* InGaZnO₄ in the amorphous state, O atom (neighbours Ga at 1.88 Å (which has 4 O), Ga at 1.96 Å (4 O), In at 2.16 Å (6 O), In at 2.44 Å (4 O); 4.36 Å from the defect) at an O vacancy holding one H (charge 0; as H on metal; the missing O was bonded to 1 Ga and 2 Zn; nearest metals Ga at 1.7 Å, Zn at 2.1 Å, In at 2.6 Å, Zn at 3.0 Å and Zn at 3.4 Å): HSE06 on r2SCAN geometries (remark: a learned potential made the glass; this form is never the stable one in HSE06) s-channel spin population in the atom's projector augmented-wave sphere 0.010 electrons, np↑ − np↓ within the atomic PAW sphere 0.051 electrons